Computed values

Crystal  Space group  Case  experiment  Method  Result
Zr3Si3N8  R3  neutral N vacancy (next to 1 Si), 28-atom cell  -  PBE  theoretical maximum bandgap in the neighbourhood of the Fermi energy 1.416 eV; theoretical ε(lowest unoccupied) − ε(highest occupied) 0.342 eV
LiF  Fm-3m  neutral F interstitial, 32-atom cell  undoped LiF (Fm-3m): band gap = 13.6 eV (direct, at zone centre)  HSE06@PBE  theoretical maximum bandgap in the neighbourhood of the Fermi energy 7.372 eV; theoretical ε(lowest unoccupied) − ε(highest occupied) 3.820 eV; total magnetization of the cell 1 μ_B; maximum site-projected spin moment 0.351 μ_B
cubic CoFe₂O₄  Fd3̄m, No. 227  -  saturation moment per atom = 0.529 μB (spinel, 0 K)  r2SCAN  net magnetic moment μ 1.37 Bohr magnetons per atom
orthorhombic Ge₂N₂O  Imm2, No. 44  (110)-oriented surface, 8.8 Å thick film  -  PBE  mean nearest-neighbour distance 1.797 angstrom; film thickness (nucleus to nucleus) 7.168 angstrom; shortest interatomic distance 1.749 angstrom
Ga2AlSb3  P3m1  (11-20) surface, 8.8 Å film  -  PBE  electron affinity 3.91 eV
PbSn2O3  P21/m  Au substituting for Sn (site 2 of 2), 1 in 8  -  PBE+D3(BJ)  unit cell dimension a 4.874 angstrom; length of lattice vector b 3.746 angstrom; c lattice constant 12.05 angstrom; average distance from the dopant site to its 4 nearest neighbors 2.580 angstrom; ΔV/V (per-atom volumes) -1.104 %
tetragonal TiSiO₄  I4₁md, No. 109  (110)-oriented surface, 8.8 Å thick film  -  revPBE  electron affinity 5.20 eV
tetragonal Al₃In  I4/mmm, No. 139  neutral missing Al atom (site 1 of 2), calculated in a cell of 36 atoms  -  r2SCAN  density of states N(E) averaged over approximately E_F ± 0.4 eV 0.422 states/eV per atom